## ClN2VZr (F222)
r²SCAN results
magnetization M: 0.0 μB per atom

## O6RuSr2Ti (P4/mmm), under biaxial strain of -2.25% in the (001) plane, other dimensions fixed
GGA-PBEsol results
remark: doubtful
magnetization M: 0.0 μB per atom